First-principles data

crystal  system  theory  remark  ²⁷Al isotropic hyperfine coupling constant [MHz]  ²⁷Al anisotropic hyperfine constant b (A∥ = a + 2b) [MHz]
alpha-aluminum oxide  V(Al)–Hf(Al), charge -1, spin 1/2, about C1 symmetry, nucleus: Al with 6 O at 1.88 to 1.94 Å, part of the defect, 3.66 Å from the atom with the most spin  DD-PBE0 on HSE06 geometries  the isotropic part lacks core polarization  -0.33  0.39
aluminum nitride (AlN)  Sc(Al)–C(N), charge 0, spin 1/2, about C3v symmetry, nucleus: Al with 3 N at 1.88 to 1.90 Å and 1 C at 1.95 Å, 1.95 Å from the atom with the most spin, mean of 3 alike  HSE06  the isotropic part lacks core polarization  -26.2  1.75